| Compound | Symmetry | System | Method | Remark | Spin density integrated over the atom's Voronoi cell [electrons] |
|---|---|---|---|---|---|
| monoclinic HfO$_{2}$ | - | titanium at the hafnium position neighboring nitrogen at an interstitial site (Ti$_{\mathrm{Hf}}$–N$_{\mathrm{i}}$), charge +2, spin 1/2, about C1 symmetry, nucleus: Hf with 7 O at 2.03 to 2.43 Å, 3.23 Å from the atom with the most spin | PBEsol on HSE06 geometries | - | 0.012 |
| 3C-SiC | F-43m | interstitial Si, 3C polytype, charge +3, spin 1/2, about C3v symmetry, nucleus: C with 5 Si at 1.82 to 2.02 Å, 1.82 Å from the atom with the most spin | r²SCAN on HSE06 geometries | the cell is far too small for this state | 0.011 |